Compound; Symmetry; Functional; Electrical resistivity at 300 K [uOhm cm]; expt.
tetragonal CoB (cobalt monoboride); I41/amd; GGA-PBEsol; 44.0; CoB (Pnma): resistivity 76 μΩ cm (298 K)